Computed values

HSE06 predicts that a (001)-oriented surface of FOV (space group P4$_1$2$_1$2, #92) (12.1-Å-thick slab) has an electron affinity χ of 3.08 eV.
HISS predicts that a (100)-oriented surface of Al$_6$As$_5$P (space group C2, #5) (6.0-Å-thick slab) has an electron affinity χ of 4.91 eV.
HSE06 predicts that Tl$_\text{Cd}$ in a sheet of Br$_2$Cd (1 in every 12 substituted) has an electron affinity χ of 5.81 eV.
r2SCAN predicts that a (100)-oriented surface of orthorhombic GdO$_3$V (5.6-Å-thick slab) (remark: not the ground state) has an electron affinity χ of 2.90 eV.
BEEF-vdW gives the (010) surface of BaLaCuS3 (space group P21/m) (4.1 Å film) (remark: doubtful: the result may have an error that comes from the set-up or the analysis) an electron affinity χ of 2.97 eV.
r2SCAN gives a (100)-oriented surface of MgS$_4$SeZn$_4$ (space group Imm2, #44) (3.9-Å-thick slab) an electron affinity χ of 3.02 eV.
optB88-vdW gives a (110)-oriented surface of LaN$_2$OTa (space group Pmc2$_1$, #26) (9.9-Å-thick slab) an electron affinity χ of 3.66 eV.
PBEsol predicts that a (11$\bar{2}$0)-oriented surface of Cd$_2$CsKSb$_2$ (space group P$\bar{3}$m1, #164) (9.6-Å-thick slab) has an electron affinity χ of 2.87 eV.
HSE06 predicts that a (100)-oriented surface of HfO$_6$ScTa (space group P4$_2$nm, #102) (7.2-Å-thick slab) has an electron affinity χ of 3.66 eV.
HISS gives a (11$\bar{2}$0)-oriented surface of Ag$_2$CaS$_2$ (space group P$\bar{3}$m1, #164) (10.3-Å-thick slab) an electron affinity χ of 3.20 eV.
HISS predicts that a (11$\bar{2}$0)-oriented surface of AlAs$_3$Ga$_4$N$_2$ (space group R3m, #160) (7.3-Å-thick slab) has an electron affinity χ of 3.52 eV.
HSE06 gives the (110) surface of MgC2 (space group P42/mnm) (5.5 Å film) an electron affinity χ of 2.73 eV.
HLE16 gives the (001) surface of PbTe2 (space group Pa-3) (15.3 Å film) an electron affinity χ of 4.44 eV.
r2SCAN+D3(BJ) gives a sheet of BiSb5SeTe8 (space group Cm) (2 layers) (remark: doubtful) an electron affinity χ of 4.25 eV.
LDA gives a (11$\bar{2}$0)-oriented surface of GeO$_6$PbTe (space group P312, #149) (10.2-Å-thick slab) an electron affinity χ of 4.94 eV.
HSE06 predicts that a (11$\bar{2}$0)-oriented surface of AsCaLaSe (space group R3m, #160) (12.8-Å-thick slab) has an electron affinity χ of 2.91 eV.